{"formula": "Mo2ZrCN2", "sg": "Imm2", "xc": "r²SCAN", "density [g cm⁻³]": 8.064, "mean distance to the closest neighbouring atom [Å]": 2.142, "cell parameter a [Å]": 3.113, "lattice constant b [Å]": 4.336, "cell parameter along the c axis [Å]": 9.860, "average distance from the Mo site to its 6 nearest neighbors [Å]": 2.249}
{"formula": "WCo3AlCu", "sg": "I4/mmm", "xc": "PBEsol", "density [g cm⁻³]": 10.75, "mean distance to the closest neighbouring atom [Å]": 2.468, "cell parameter a [Å]": 3.795, "cell parameter along the c axis [Å]": 19.36, "mean nearest-neighbour (NN) distance of aluminum for a coordination number of 8 [Å]": 2.452, "mean nearest-neighbour (NN) distance of copper for a coordination number of 8 [Å]": 2.452}
{"formula": "Zn4MgSe5", "sg": "I-4", "xc": "r²SCAN", "density [g cm⁻³]": 4.825, "mean distance to the closest neighbouring atom [Å]": 2.466, "cell parameter a [Å]": 9.045, "cell parameter along the c axis [Å]": 5.726, "average distance from the Se site to its 4 nearest neighbors [Å]": 2.479}
{"formula": "GaPdRhCa2", "sg": "Imm2", "xc": "r²SCAN", "density [g cm⁻³]": 5.712, "mean distance to the closest neighbouring atom [Å]": 2.711, "cell parameter a [Å]": 4.111, "lattice constant b [Å]": 8.803, "cell parameter along the c axis [Å]": 5.771, "average distance from the Pd site to its 10 nearest neighbors [Å]": 2.918}
{"formula": "Pd7Ga", "sg": "Fm-3m", "xc": "r²SCAN", "density [g cm⁻³]": 11.45, "mean distance to the closest neighbouring atom [Å]": 2.754, "cell parameter a [Å]": 7.790, "average distance from the Ga site to its 12 nearest neighbors [Å]": 2.754}
{"formula": "Al2In3As3P2", "sg": "Cm", "xc": "r²SCAN", "density [g cm⁻³]": 4.554, "mean distance to the closest neighbouring atom [Å]": 2.463, "cell parameter a [Å]": 21.46, "lattice constant b [Å]": 4.127, "cell parameter along the c axis [Å]": 5.857, "lattice angle β of the conventional cell [deg]": 105.7}
{"formula": "AlCsSbH", "sg": "R3m", "xc": "r²SCAN", "density [g cm⁻³]": 3.964, "mean distance to the closest neighbouring atom [Å]": 2.245, "cell parameter a [Å]": 4.440, "cell parameter along the c axis [Å]": 20.80, "average distance from the Cs site to its 3 nearest neighbors [Å]": 2.962}
{"formula": "cesium niobate", "sg": "R3m", "xc": "PBEsol", "density [g cm⁻³]": 6.143, "mean distance to the closest neighbouring atom [Å]": 2.069, "cell parameter a [Å]": 5.926, "cell parameter along the c axis [Å]": 7.301, "average distance from the Cs site to its 12 nearest neighbors [Å]": 2.974}